DFT results

ZrGe (space group Fm-3m) by r²SCAN -> formation energy -0.86 eV per atom
RbK3(SeO3)2 (space group P-3) by r2SCAN+rVV10 -> formation energy -1.64 eV per atom
tetragonal CaSi2, spin polarization neglected by r²SCAN -> formation energy -0.41 eV per atom; vs experiment: CaSi2 (R-3m): formation enthalpy = -151.04 kJ/mol, or -0.52181 eV/atom
Y2CTe (space group P6_3/mmc) by r²SCAN -> formation energy -1.09 eV per atom
Zr3GaC4 (space group Pm-3m) by r²SCAN -> formation energy -0.30 eV per atom
SrBiVO5 (space group P-1) by GGA-PBEsol -> formation energy -2.38 eV per atom
Pr2Ni3Ge5 (space group Ibam) by r²SCAN -> formation energy -0.67 eV per atom
Hg3Cd8TaSe12 (space group P1) by r2SCAN+rVV10 -> formation energy -0.49 eV per atom
TmPt3Si2 (space group Imma) by r²SCAN -> formation energy -0.92 eV per atom
CaLaMgTaO6 (space group P2_1) by r2SCAN+rVV10 -> formation energy -3.48 eV per atom
Zr9O2N4 (space group P-3c1) by GGA-PBEsol -> formation energy -1.82 eV per atom
olivine-type Mg2GeS4 by r²SCAN -> formation energy -1.17 eV per atom
Y24Al7RuO48 (space group P1) by r²SCAN -> formation energy -3.64 eV per atom
TaNiAl (space group F-43m) by r²SCAN -> formation energy -0.38 eV per atom
güggenite (Cu2MgO3) by r2SCAN+rVV10 -> formation energy -1.51 eV per atom
Y2ReAl3 (space group R-3m) by r²SCAN -> formation energy -0.46 eV per atom